Formula	Space group	Functional	Result
Ag16Ca6P	No. 229	r²SCAN	interband ε2 (3 eV) 4.2; interband ε2 (5 eV) 3.7
shandite-type In2Rh3S2	-	r²SCAN	resistivity times mean free path along worst axis 20.5 ×10⁻¹⁶ Ω m²